Simulation summary

1. In6GaP2As5 [Cm, no. 8]: GGA-PBEsol lattice constant a 7.316 Å, lattice constant b 4.224 Å, lattice constant c 24.26 Å